Calculated properties

LaYSbN<sub>2</sub> (space group #107) | DFT (PBEsol) | electronic DOS in a window of about ±0.2 eV centered on the Fermi energy 0.701 states/eV per atom | direction-averaged ω<sub>p</sub> 3.475 eV | basal-plane Drude plasma energy ħω_p 3.878 eV | bare c-axis plasma frequency ω<sub>p</sub>,c 2.480 eV | directionally averaged resistivity–mean free path product 17.01 10⁻¹⁶ Ω m² | ab-plane ρ × λ 13.63 10⁻¹⁶ Ω m²
GaAl<sub>2</sub>N<sub>3</sub> (space group #44) | PET-OMat-S (machine-learned potential) | average κ<sub>L</sub> at room temperature 94.31 W m-1 K-1 | isotopically pure lattice thermal conductivity κ<sub>pure</sub> at room temperature, averaged over x, y and z 99.00 W m-1 K-1
MgPt<sub>6</sub>Si (space group #123) | DFT-LDA | ΔE<sub>f</sub> -0.52 eV/atom
Si2N2O (space group Cmc21), +1.5% biaxial strain in the (001) plane | GLLB-SC | calculated VBM–CBM gap 7.88 eV
NbCu (space group #59) | DFT (PBEsol) | ΔE<sub>f</sub> 0.12 eV/atom
CsMg<sub>2</sub>Cd<sub>2</sub>Bi<sub>3</sub> (space group #99) | DFT (PBEsol) (remark: without LO-TO splitting) | highest-frequency Γ mode without LO–TO splitting 229 1/cm
GaAl<sub>2</sub>NAs<sub>2</sub> (space group #8) | DFT (PBEsol) (remark: doubtful: it relaxed to a cell whose proportions differ from the given one's by over 8%) | mean atomic volume 18.7 A^3/atom
Rb<sub>2</sub>InBiBrCl<sub>5</sub> (space group #1) | PET-MAD-S 1.6 (machine-learned potential) | mean atomic volume 35.6 A^3/atom
ZrSn2S5Se (space group P3m1), -0.8% biaxial strain in the (0001) plane | SCAN+rVV10 | mean atomic volume 23.2 A^3/atom
LaRu<sub>2</sub>GeP (space group #107) | r2SCAN meta-GGA | ΔE<sub>f</sub> -0.98 eV/atom
MgHf<sub>3</sub>N (space group #221) | r2SCAN meta-GGA | electronic DOS in a window of about ±0.2 eV centered on the Fermi energy 0.522 states/eV per atom | direction-averaged ω<sub>p</sub> 4.152 eV | directionally averaged resistivity–mean free path product 13.48 10⁻¹⁶ Ω m²
In<sub>2</sub>Ga<sub>2</sub>AlAs<sub>2</sub>Sb<sub>3</sub> (space group #8) | HSE06 hybrid DFT | mean atomic volume 28.6 A^3/atom
InAl<sub>2</sub>P<sub>3</sub> (space group #71) | DFT-LDA | mean atomic volume 17.2 A^3/atom
Sc<sub>2</sub>TiRh<sub>3</sub> (space group #65) | MACE-MPA-0 (machine-learned potential) | K<sub>0</sub> 145 GPa
ordered Cd<sub>0.6</sub>Mg<sub>0.4</sub>S (space group #119) | PET-OMAD-S (machine-learned potential) | mean atomic volume 23.8 A^3/atom
HfNbSnC (space group #164) | MS-PBEl | electronic DOS in a window of about ±0.2 eV centered on the Fermi energy 0.351 states/eV per atom
Pd<sub>2</sub>CuSn<sub>2</sub> (space group #164) | DFT (PBEsol) | electronic DOS in a window of about ±0.2 eV centered on the Fermi energy 0.288 states/eV per atom | modulus of rigidity (Hill average) 33.21 GPa | Hill Young's modulus E<sub>H</sub> 90.97 GPa | elastic stiffness constant C<sub>11</sub> 153.2 GPa | elastic stiffness constant C<sub>12</sub> 104.0 GPa | elastic stiffness constant C<sub>13</sub> 82.58 GPa
ScIn<sub>2</sub>AlN<sub>4</sub> (space group #10) | MACE-MPA-0 (machine-learned potential) (remark: without LO-TO splitting) | highest-frequency Γ mode without LO–TO splitting 571 1/cm
LiAlI<sub>4</sub> (space group #82) | DFT-LDA (remark: without LO-TO splitting) | highest-frequency Γ mode without LO–TO splitting 341 1/cm
ZrTaAlC (space group #186) | PET-OMat-S (machine-learned potential) | softest optical mode frequency at q = 0 (negative if unstable) 59.64 1/cm
ordered YIn<sub>0.5</sub>Ga<sub>0.5</sub> (space group #38) | HSE06 hybrid DFT | electronic DOS in a window of about ±0.2 eV centered on the Fermi energy 0.639 states/eV per atom
AuCu<sub>4</sub> (space group #87) | r2SCAN meta-GGA | electronic DOS in a window of about ±0.2 eV centered on the Fermi energy 0.283 states/eV per atom
Ag2Rh5 (space group I4/mmm) | vdW-DF2 | electronic DOS in a window of about ±0.2 eV centered on the Fermi energy 1.192 states/eV per atom
Ge<sub>5</sub>SSe<sub>2</sub>Te<sub>2</sub> (space group #160), +2% (0001) biaxial strain | r2SCAN meta-GGA | out-of-plane strain ε<sub>⊥</sub> for the (0001) orientation -2.608 %
rhombohedral Ni<sub>3</sub>C | HSEsol | calculated VBM–CBM gap 0.00 eV
NiAs-type MgTe (space group P63/mmc), +4.5% shear strain between [1-100] and [11-20] | r2SCAN meta-GGA | strain energy E<sub>s</sub> 3.991 meV per atom | shearing stress (τ) 1.080 GPa
Li<sub>2</sub>GeSSe<sub>2</sub> (space group #44) | HSE06 hybrid DFT | calculated direct gap E<sub>g</sub>,dir 1.285 eV
YCu<sub>3</sub>As<sub>2</sub> (space group #164) | DFT (PBEsol) (remark: without LO-TO splitting) | highest-frequency Γ mode without LO–TO splitting 217 1/cm
Ti2GeO (space group R-3m) | r2SCAN meta-GGA | mean atomic volume 12.7 A^3/atom
Sc<sub>3</sub>SeP<sub>2</sub> (space group #71) | HISS+SOC | mean atomic volume 19.0 A^3/atom
Sc<sub>2</sub>TiO<sub>5</sub> (space group #36) | HSE06 hybrid DFT | calculated direct gap E<sub>g</sub>,dir 4.994 eV
Nb<sub>3</sub>WMo<sub>4</sub> (space group #123) | DFT-LDA | electronic DOS in a window of about ±0.2 eV centered on the Fermi energy 0.537 states/eV per atom